First-principles data

Within PET-OMat-S (machine-learned potential), ZrVFe3Co (space group R3m) is found to have a volume per atom of 13.3 Å³ per atom.

Hg3SnSe2Te2 (space group P4/mmm) was studied in DFT-PBEsol, where its volume per atom equals 25.9 Å³ per atom.

Within DFT (r2SCAN), TaCu2 (space group Immm) is found to have a volume per atom of 13.7 Å³ per atom.

Cr3Si-type Mo3Sn was studied in DFT (LDA), where its volume per atom equals 15.8 Å³ per atom.